Computed values

With r²SCAN ΔSCF on r²SCAN+rVV10 geometries, we obtain for a Cl atom (bonded to O of the surface) of reacted Cl2 (split into Cl (on O) and Cl (on Hf)) on clean (1̄11)-oriented monoclinic HfO₂ surface (coverage 0.76 per nm²) (remark: not checked against measurements; other products may be lower) a Cl 2p3/2 core-level shift in the initial-state approximation (referenced to Cl bonded to Cl in gas-phase Cl₂) of 0.06 eV.